Simulation summary

rev-vdW-DF2 gives SiH₃SiH₂ adsorbed at 2.4 (CH₃)₃CN nm⁻² precoverage on the Si-terminated tetragonal MoSi₂(112) surface (1.65 nm² of surface per periodic cell) (remark: this method missed its lab check on clean surfaces; the clean surface's cell may differ in width) a change in adsorption energy from the clean surface (positive if weaker) of 0.49 eV.

rev-vdW-DF2 gives Al(N(CH3)2)3 adsorbed on Al-terminated θ-CuAl2(001) precovered with 8.2 Cl per nm² (1.83 nm² of surface per periodic cell) (remark: this method missed its lab check on clean surfaces; the surface itself rearranges; it binds differently on the clean surface) a change in adsorption energy from the clean surface (positive if weaker) of 1.96 eV.

rev-vdW-DF2 gives atomic O adsorbed on Ir(211) precovered with 1.6 acac per nm² (1.82 nm² cell, acac: acetylacetonate) (remark: this method missed its lab check on clean surfaces; the layer has a lower arrangement that the search missed; the search may have missed a lower arrangement of the layer; the clean surface's cell may differ in width) a change in adsorption energy from the clean surface (positive if weaker) of 0.06 eV.

optB88-vdW//rev-vdW-DF2 gives adsorbed SiH₃SiH₂SiH₂ on CoSi(100) (mixed Co/Si termination, CO precoverage 3.4 nm⁻²) (1.17 nm² of surface per periodic cell) (remark: the same calculation in rev-vdW-DF2 missed its lab check on clean surfaces; an adsorbate has partly split; an adsorbed state may be short-lived) a change in adsorption energy from the clean surface (positive if weaker) of 0.53 eV.